## a free-standing (111) film of 3 cation layers cut from monoclinic (P21/c) ZrO2, with 4 H2O taken up on each face per 49 Å² cell
r²SCAN on r²SCAN+rVV10 geometries results
remark: not checked against measurements; sensitive to the arrangement of H
magnitude of the difference between its faces' vacuum levels: 0.00 eV